Compound & Symmetry & Case & Theory & Remark & Result \\
\hline
Al$_2$NP(11-20) slab & R3m & 3.4 Å thick film & DFT-PBE & - & CBM depth below vacuum 3.2 eV \\
gallium aluminum phosphide (GaAlP$_2$) & R3m & neutral Ga$_{Al}$ center, vs. pure elements, 28 atoms/cell & DFT (LDA) & doubtful: it includes the strain energy of another functional's geometry & defect formation enthalpy ΔH$_f$ 0.2 eV \\
TaNbRu$_6$ intermetallic & P4/mmm & neutral Vac$_{Ru}$ center (next to 4 Nb and 8 Ru), vs. pure elements, 32 atoms/cell & MS2 & doubtful: it includes the strain energy of another functional's geometry & defect formation enthalpy ΔH$_f$ 2.6 eV \\
Au$_2$AgSn intermetallic & P-6m2 & - & DFT (LDA) & - & density of states N(E) averaged over approximately E$_F$ ± 0.4 eV 0.460 states/eV per atom \\